First-principles data

compound & space group & case & functional & remark & result \\
\hline
Ge3SiO & P3 & (10-11) surface & r²SCAN & may be polar & surface energy 1.23 J/m^2 \\
Na2CaCl4 & Pbam & - & r²SCAN+U, scaled to measurement & - & photoluminescence (PL) emission energy of divalent manganese from r2SCAN with a Hubbard U correction 2.03 eV \\